First-principles data

HfS (space group P63/mmc) / r²SCAN / volume: 16.9 Å³ per atom
CuYAsI (space group P-3m1) / HSE06 / E_f: -1.16 eV per atom